Task: estimate the WC result for rhombohedral Nb₂NiV₃ in R3̄m.
Answer: calculated E_gap 0.00 eV

Q: What does rSCAN give for CSi3 in P-6m2?
A: The calculated E_gap is 0.00 eV.

Q: What does GGA-PBEsol give for cubic manganese aluminum (MnAl) in Pm3̄m ((110) in-plane biaxial strain of +0.8%)?
A: The calculated E_gap is 0.00 eV.

Task: estimate the r2SCANh result for rhombohedral AlCd₃O₆Sc in R3m (under an applied pressure of 4 GPa).
Answer: calculated E_gap 1.86 eV

Q: What does LDA give for rhombohedral Al₄Ga₃InSb₈ in R3m (remark: doubtful: the gap is so narrow that the bands may be crossed or inverted)?
A: The calculated E_gap is 0.05 eV.

Q: What does GGA-PBEsol give for tetragonal AgAu₂In in P4/mmm?
A: The calculated E_gap is 0.00 eV.

Task: estimate the GGA-PBEsol result for tetragonal CuTiW in P4/nmm ((110) in-plane biaxial strain of +3.6%).
Answer: calculated E_gap 0.00 eV

Task: estimate the r²SCAN result for cubic mercuric fluoride.
Answer: calculated E_gap 1.44 eV

Task: estimate the r2SCAN+SOC result for SrLa2SnO6 in R-3.
Answer: calculated E_gap 4.41 eV

Q: What does HSE give for tetragonal tungsten trioxide in P4/ncc?
A: The calculated E_gap is 2.05 eV.
When WO3 (γ, monoclinic I) is measured, the band gap is 2.6 eV (298 K).

Q: What does HSE give for monoclinic HfLi₂Se₅Sr₂ in C2/m?
A: The calculated E_gap is 1.52 eV.

Task: estimate the r²SCAN result for BiTaO4 in I41/a.
Answer: calculated E_gap 3.80 eV
Measurements on BiTaO4 (phase not stated) find a band gap of 2.7 eV.

Task: estimate the GGA-PBEsol result for V4NiGaC2 in P-6m2.
Answer: calculated E_gap 0.00 eV

Task: estimate the HSE12s result for orthorhombic AlCa₂Si in Cmcm.
Answer: calculated E_gap 0.00 eV

Task: estimate the r²SCAN result for tetragonal Al₂Ga₂In₃N₇ in I4̄m2.
Answer: calculated E_gap 1.11 eV

Task: estimate the HISS+SOC result for wolframite indium tantalate in P2/c.
Answer: calculated E_gap 6.33 eV